When TiNb2Mn4Zn in P4/mmm, #123 is calculated with DFT-r2SCAN, the volume is 15.0 Å³ per atom.

We ran r2SCAN+rVV10 on Ag2ZnCoS3 in Cc, #9 and found that its density is 5.37 g/cm³, its energy above competing phases is 166 meV/atom and its cohesive energy is 3.52 eV/atom.